Computed values

GGA-PBE gives CaCu5-type LaCu5 a calculated band gap of 0.0 eV. In experiments on LaCu5 (P6/mmm), the band gap is 0 eV (Haucke compound, a metal, no gap).
GGA-PBEsol predicts that ZnCd3Se4 (space group P-43m) has a density of 5.593 g/cm³, a mean distance to the nearest neighbour of 2.525 Å, a lattice constant a of 5.975 Å, a mean distance from Zn to its 4 nearest neighbours of 2.461 Å and a mean distance from Cd to its 4 nearest neighbours of 2.632 Å.
GGA-PBEsol gives InF3 (space group R-3c) a mean electron mass of 0.49 m_e.
LDA predicts that B1 LiF (5 GPa) has a calculated band gap of 9.5 eV. In the lab, LiF (Fm-3m) at ambient pressure shows a band gap of 13.6 eV (direct, at zone centre).